First-principles data

When gaseous CuCp(N2) (name: (cyclopentadienyl)(dinitrogen)copper) is calculated with r2SCAN-D4//ωB97X-D3(BJ) (remark: not checked against measurements; the ion is at best metastable), the adiabatic electron affinity is -0.05 eV and the vertical detachment energy of the anion is 0.84 eV.
We ran transition-state theory on rev-vdW-DF2//r2SCAN+rVV10 on the reaction O-[C5H13O2Si]* + Hf(OtBu)4 → O-Hf(OtBu)3* + [C5H13O2Si]OtBu (Hf(OtBu)4 = tetrakis(tert-butoxo)hafnium) at a full inhibitor layer of trimethoxy(propyl)silane (bound by Si(nPr)(OMe)3 + H* → SiC5H13O2* + CH4O; 2.8 per nm²), less one molecule per cell, on non-crystalline SiO2 with 4.1 surface OH groups per square nanometer (1.45 nm² supercell, gas pressure 10 Pa) (remark: not checked against measurements; an unconfirmed saddle; crowded by its periodic images; one patch of a glass that a learned potential made; the separated products may be too high; the slab has a lower form; with estimated vibrations) and found that its log10 of the net turnover frequency in s⁻¹ at 150 °C, neglecting competing reactions is -30.8, its log10 of the net turnover frequency in s⁻¹ at 250 °C, neglecting competing reactions is -26.6 and its log10 of the net turnover frequency in s⁻¹ at 350 °C, neglecting competing reactions is -23.8.
When an isolated pair of neutral Te and W atoms (lowest electronic state found) is calculated with scalar-relativistic r2SCAN, the ΔE from the lowest to the next-lowest electronic configuration found at R = 2 Å is 0.10 eV, the ΔE from the lowest to the next-lowest electronic configuration found at R = 2.2 Å is 0.36 eV and the ΔE from the lowest to the next-lowest electronic configuration found at R = 2.4 Å is 0.63 eV.
We ran scalar-relativistic r2SCAN on an isolated pair of neutral O and I atoms (lowest electronic state found, positive if the I end is positive) and found that its μ(R = 0.2 Å) is 4.06 D, its μ(R = 0.25 Å) is 3.65 D, its μ(R = 0.3 Å) is 2.65 D, its μ(R = 0.35 Å) is 1.30 D, its μ(R = 0.4 Å) is 1.04 D and its μ(R = 0.45 Å) is 1.71 D.
When the removal of one surface atom as H2O(g) on hydroxylated bixbyite Y2O3(111), with 3.1 bridging OH per nm², after adsorbing 4.1 HF per nm² (1.94 nm² cell) is calculated with r2SCAN+rVV10 (remark: not checked against measurements; an upper bound), the minimum removal energy over the sites sampled, any ligands coming from the surface is 1.49 eV.
We ran HSE06 on an O vacancy near where Al2O3 meets the (0001) face of 4H-SiC (0.5 Å into the amorphous Al2O3 from interface 2, the C face, (000-1), of 4H-SiC against Al2O3, at a site bonded to 1 Al + 1 C) (remark: one site in one model; shallow levels aren't counted) and found that its favoured charge state with the Fermi energy at the 4H-SiC VBM is 1 e and its equilibrium defect charge with E_F aligned to the bottom of the conduction band of 4H-SiC is -2 e.
We ran HSE06 on r2SCAN geometries on a Zn atom (neighbours O at 1.92, 1.95, 1.99 and 2.12 Å; nearest metal Ga at 2.87 Å; 2.28 Å from the defect) at an O vacancy holding one H (charge 0; as H on metal; the missing O was bonded to 4 Zn; nearest metals Zn at 1.5 Å, Zn at 2.3 Å, Zn at 2.9 Å, Zn at 3.1 Å and Zn at 3.2 Å) in amorphous In-Ga-Zn oxide (In:Ga:Zn = 1:1:4) (remark: not checked against measurements; a learned potential made the glass; it may ionize in a larger cell; the isotropic part lacks core polarization; this form is never the stable one in HSE06) and found that its zinc-67 isotropic hyperfine constant is 17.8 MHz, its principal ⁶⁷Zn hyperfine coupling constant of smallest magnitude is 15.7 MHz, its ⁶⁷Zn hyperfine coupling A_yy (intermediate-magnitude principal value) is 16.2 MHz and its ⁶⁷Zn hyperfine coupling A_zz (largest-magnitude principal value) is 21.5 MHz.
When a C atom (bonded to H, O and 2 C) of intact adsorbed AlMe2(OiPr) on AlN(0001) with 0.75 ML NH2 and 0.25 ML NH3 together capping every top Al atom (1.00 nm⁻² coverage) is calculated with r2SCAN ΔSCF on r2SCAN+rVV10 geometries (remark: its lab check passed, but had no case like this; the slab has an unscreened polarization field; the slab's own field lowers the top's lines by roughly 0.55 eV against the substrate's), the C 1s core-electron binding energy (CEBE) from the adsorbate-free substrate's vacuum level on a scale anchored to one measured line is 290.36 eV.
When zinc-blende-type AlN alloyed with B at a cation fraction of 25% (fully relaxed, single Al36B12N48 SQS) is calculated with r²SCAN (remark: not checked against measurements), the ΔE vs. wurtzite (B4) is 65.3 meV per formula unit.
When an O atom (bonded to 2 In and 1 Ga; 3.80 Å from the defect) at an O vacancy (charge 0; the missing O was bonded to 3 In; nearest metals In at 1.7 Å, In at 1.8 Å, In at 2.1 Å, Zn at 3.1 Å and In at 3.2 Å) in amorphous InGaZnO4 is calculated with r²SCAN (remark: not checked against measurements; a learned potential made the glass; with the core hole its sign may differ), the initial-state O 1s core-level shift (CLS) from the mean O binding energy in the defect-free film is 0.04 eV and the initial-state oxygen 1s core-electron binding energy minus that of the same atom without the defect is -0.15 eV.
When gaseous PCl2(OiPr) (name: dichloro(isopropoxy)phosphine) is calculated with binary-encounter-Bethe (BEB) theory on Hartree-Fock orbitals with an ωB97M-V threshold (remark: not checked against measurements), the k_iz (Maxwellian, T_e = 2 eV) is 2.6e-16 m³/s, the k_iz (Maxwellian, T_e = 3 eV) is 2.5e-15 m³/s, the k_iz (Maxwellian, T_e = 5 eV) is 1.9e-14 m³/s and the k_iz (Maxwellian, T_e = 10 eV) is 1.1e-13 m³/s.
We ran PBE0-D3(BJ)//ωB97X-D3(BJ) on the gas-phase ligand exchange SiH(N(CH3)2)3 + AlH3 → SiH2(N(CH3)2)2 + AlH2(N(CH3)2) (remark: not checked against measurements; the saddle lies below the separated products) and found that its singlet TS enthalpy relative to isolated reactants (T = 298 K) is -69.2 kJ mol⁻¹.
When an added Ru atom in a-Si4O5N2 (q = 0, mean over supercells) is calculated with r2SCAN+rVV10 on r2SCAN geometries (remark: not checked against measurements; a learned potential made the glass), the ΔE‡ for 10 Å migration from the lowest-energy site is 2.97 eV.
We ran PBEsol on rescaled r2SCAN geometries on a freestanding 3.99-nm-thick (111)-oriented thin film of cubic cobalt disilicide [Fm-3m, No. 225] ([1-21] transport at 300 K, 39 atomic layers, two Si-terminated surfaces with an as-cut outer Si–Co interlayer distance of 0.77 Å) (remark: not checked against measurements) and found that its width-normalized ballistic conductance is 38.7 G₀/nm, its conductance per unit cross-section in the ballistic limit is 0.751 ×10¹⁵ S/m², its ballistic conductance per area normalized to the bulk value is 0.917 and its (σ/τ)/(σ/τ)_bulk at equal constant τ is 0.755.
When polar orthorhombic (Pca21) Hf0.5Zr0.5O2 with Gd on 6.25% of the cation sites and compensating vacancies on 1.56% of the O sites ((111) film at 0% biaxial strain, one quasi-random Hf15Zr15Gd2O63 cell, uniform polarization reversal through the tetragonal structure) is calculated with r2SCAN+rVV10 (remark: not checked against measurements), the polarisation switching barrier is 51.9 meV per formula unit, the total energy change on polarization reversal with the dopant configuration frozen is 22.1 meV per formula unit, the half the switched polarization along c is 48.8 μC/cm2 and the out-of-plane spontaneous polarisation is 28.4 μC/cm2.
When wurtzite Al0.67Sc0.33N containing 8.33 at.% lanthanum relative to total cations ((0001)-oriented film at +2% biaxial strain, single Al28Sc16La4N48 special quasirandom structure) is calculated with HSE06 on r2SCAN+rVV10 geometries (remark: this method missed its lab check), the calculated electronic band gap (counting any defect levels) is 3.69 eV.
When an O atom (bonded to 2 In and 1 Ga; to 2 In and 2 Ga without the defect; 2.21 Å from the defect) at an O vacancy (charge +2; the missing O was bonded to 1 In and 2 Ga; nearest metals Ga at 1.8 Å, Ga at 2.2 Å, In at 2.7 Å, Ga at 3.5 Å and Ga at 3.5 Å) in amorphous In-Ga oxide (In:Ga = 1:2) is calculated with HSE06 on r2SCAN geometries (remark: such values missed their lab check; a learned potential made the glass; includes a lasting rearrangement of the glass), the ¹⁷O C_Q is -4.52 MHz.
When the gas-phase dissociative electron attachment e⁻ + Et2S2 → CH3CH2SSCH2 + CH3⁻ (parent molecule: diethyl disulfide) is calculated with r2SCAN-D4//ωB97X-D3(BJ) (remark: not checked against measurements), the thermodynamic threshold (T = 0 K) is 3.33 eV.
We ran PBEsol (partly with r2SCAN force constants) + T-matrix and Boltzmann transport on oxygen in an interstitial position (O_i) in c-boron nitride (net charge +1, 1 unpaired e⁻, 1E20 defects/cc, free-carrier scattering omitted) (remark: the same calculation in r2SCAN missed its lab check on dopants that give free carriers; the defect's scattering is probably a little low; leaves out scattering by the defect's spin or reorientation; from a small supercell, whose images affect the defect strongly) and found that its LTC at 300 K with the defect modelled as massless and altering only the interatomic force constants is 512 W/m·K.
When a Ga atom (bonded to 4 O at 1.82 to 1.88 Å) in amorphous indium gallium zinc oxide with an atomic ratio of In:Ga:Zn = 4:2:3 (melt-quench model no. 2, without defects) is calculated with r²SCAN (remark: such values missed their lab check; a learned potential made the glass), the NQCC C_Q for Ga-71 is 21.2 MHz and the quadrupolar asymmetry is 0.57.
When the reaction Ru(EtCp)2 → Ru(EtCp)* + EtCp* (Ru(EtCp)2 = bis(ethylcyclopentadienyl)ruthenium) at a full inhibitor layer of trichloro(propyl)silane (bound by Si(nPr)Cl3 → SiC3H7Cl2* + Cl*; 2.0 per nm²) on clean Cu(111) (1.48 nm² supercell, gas pressure 10 Pa) is calculated with transition-state theory on rev-vdW-DF2//r2SCAN+rVV10 (remark: not checked against measurements; a surface atom is drawn up, over an unknown barrier; from a constrained structure, not a true saddle; the inhibitors move aside, over an unknown barrier; with estimated vibrations), the log10 of the rate constant from the adsorbed state in s⁻¹ at 250 °C is -10.5.
When an isolated neutral B–Ba atom pair (lowest state identified, atoms colliding head-on, vs. initial relative kinetic energy) is calculated with scalar-relativistic r2SCAN (remark: not checked against measurements), the minimum approach distance at an energy of 1000 eV is 0.4155 Å and the minimum approach distance at an energy of 3000 eV is 0.2606 Å.
When an O atom (bonded to 3 In and 1 Zn; 3.78 Å from the defect) at an O vacancy (charge 0; the missing O was bonded to 3 In and 1 Zn; nearest metals Zn at 1.6 Å, In at 1.9 Å, In at 2.5 Å, In at 2.9 Å and In at 3.1 Å) in amorphous In-Ga-Zn oxide (In:Ga:Zn = 3:1:2) is calculated with LAK on r2SCAN geometries (remark: such values missed their lab check; a learned potential made the glass; it may ionize in a larger cell), the ¹⁷O C_Q is 1.24 MHz.
We ran ωB97X-D3(BJ) on gaseous AlH(SiH2CH3)(CH3) and found that its dipole moment μ is 1.37 D.
We ran r²SCAN on tetragonal (P42/nmc) HfO2:Dy with Dy at a cation-site fraction of 12.5% and compensating V_O at an O-site fraction of 3.12% (fully relaxed, single Hf28Dy4O62 SQS) (remark: not checked against measurements; the tetragonal cell is distorted, and is tetragonal only on average) and found that its smallest of the three pseudocubic lattice parameters is 5.120 Å, its intermediate-length cell edge in the pseudocubic setting is 5.125 Å and its largest pseudocubic lattice parameter is 5.145 Å.
When Ru-on-Ru(0001) thermal ALD (precursor: Ru(C5H5)(CO)2(CH3), reactant: O3) (doses: 10 Pa for 2 s then 100 Pa for 10 s, with 5 s purges) is calculated with a mean-field microkinetic model on RPBE//rev-vdW-DF2 (worse than guessing on published processes) (remark: this model missed its lab check; the model has no sink for the precursor's carbon, so any that stays limits growth; no growth of Ru, with solid RuO2 favoured; that may be false, as this functional puts deposition too far uphill), the net Ru loading per cycle at T = 100 °C is 0.00 atoms/nm² and the net Ru loading per cycle at T = 200 °C is 0.00 atoms/nm².
We ran HISS on H interstitial in an amorphous Ga-Zn mixed oxide (Ga:Zn = 2:1 by moles of metal) (mean over sites, E_F = E_c, versus ½H2) (remark: a learned potential made the glass; not checked against measurements) and found that its charged-state formation energy (q = +1) is 0.29 eV, its charged-state formation energy (q = -1) is 0.00 eV and its energy of formation at charge -1, taking only the hydride form for charge -1 is 0.17 eV.
When interstitial C in zinc-blende GaAs [F-43m] (charge 0, spin 1, about Cs symmetry, nucleus: Ga with 1 C at 1.97 Å and 3 As at 2.43 to 2.54 Å, 1.97 Å from the atom with the most spin, the higher in isotropic coupling's size of 2 such) is calculated with r2SCAN on HSE06 geometries, the atomic spin population (Voronoi partitioning) is 0.020 electrons.
We ran LAK on r2SCAN geometries on a Ga atom (bonded to 4 O; 3.95 Å from the defect) at an O vacancy holding two H (charge 0; as two H on metals; the missing O was bonded to 1 In and 3 Ga; nearest metals Ga at 2.1 Å, Ga at 2.1 Å, In at 2.3 Å, Ga at 2.8 Å and In at 3.5 Å) in amorphous In-Ga oxide (In:Ga = 1:5) (remark: such values missed their lab check; a learned potential made the glass) and found that its NQCC C_Q for Ga-71 is -18.8 MHz.
We ran RPBE//rev-vdW-DF2 on the dissociation of an adsorbed C6 chain into CCCC* and C2* on the Al/Ir-terminated IrAl(110) surface (chain-C6: a chain of bare carbon atoms) and found that its activation energy from the adsorbed reactant is 1.45 eV.
We ran r2SCAN+rVV10 on the reaction [C2H3O2]* + Ru(dmbd)(CO)3 → [C2H3O2]Ru(dmbd)(CO)2* + CO (Ru(dmbd)(CO)3 = tricarbonyl(2,3-dimethylbutadiene)ruthenium) at a full inhibitor layer of acetic acid (bound by AcOH + NH2* → C2H3O2* + NH3; 4.3 per nm²), less one molecule per cell, on a-Si3N4 with an areal density of 4.3 per nm² for NH2 and 4.3 per nm² for NH (1.16 nm² periodic slab model) (remark: not checked against measurements; its edge-sharing tetrahedra may be unusually reactive; one patch of a glass that a learned potential made; the slab has a lower form) and found that its reaction energy to the adsorbed products, relative to the separated reactants is 0.66 eV and its overall reaction energy, separated reactants to separated products is 0.91 eV.
When bismuth-doped SiGe (F-43m) with a dopant concentration of 3.7×10²⁰ atoms/cm³ (1.56% of the silicon replaced) (ordered alloy, periodically repeated neutral dopants, lattice constants fixed at the undoped r2SCAN values, no SOC) is calculated with LAK on r2SCAN geometries (remark: the same calculation in HSE06 missed its lab check), the calculated host band gap change from the same number of free electrons alone (jellium countercharge, no dopant atoms) is -0.001 eV, the optical effective mass of the undoped host with the same number of electrons added in a jellium background is 0.338 m_e and the intraband plasma frequency of the pure host at equal electron doping with a homogeneous neutralizing background is 1.22 eV.